Calculated properties

hydroxylated monoclinic HfO2(-111), with 2.3 terminal OH and 2.3 bridging OH per nm², C atom (bonded to H, 2 C and Mg, and to Hf of the surface) of intact adsorbed MgCp2, coverage 0.76 per nm² by HSE06 ΔSCF on r2SCAN+rVV10 geometries (remark: its lab check passed, but had no case like this; partly dissociated, with a bond stretched by over 18%) -> core-level C 1s binding energy (from the vacuum level of the adsorbate-free surface, calibrated to one measured line) 288.51 eV
0.25 ML O(hcp)/Ru(0001)-(2×2), C atom (bonded to 3 H and C) of intact adsorbed EtI, coverage 0.99 per nm² by r2SCAN ΔSCF on r2SCAN+rVV10 geometries (remark: its lab check passed, but had no case like this) -> core-level C 1s binding energy (from the Fermi level, calibrated to one measured line) 284.80 eV
clean (111) surface of iridium, C atom (bonded to 3 H and C) of intact adsorbed Pt(MeCp)Me3, coverage 0.98 per nm² by PBEsol ΔSCF on r2SCAN+rVV10 geometries (remark: its lab check passed, but had no case like this) -> core-level C 1s binding energy (from the Fermi level, calibrated to one measured line) 284.58 eV
RuAl(110) (clean surface), C atom (bonded to 2 H, C and S) of intact adsorbed BuSH, coverage 1.00 per nm² by r2SCAN ΔSCF on r2SCAN+rVV10 geometries (remark: its lab check passed, but had no case like this; at best metastable, as a reacted form is lower) -> core-level C 1s binding energy (from the Fermi level, calibrated to one measured line) 284.99 eV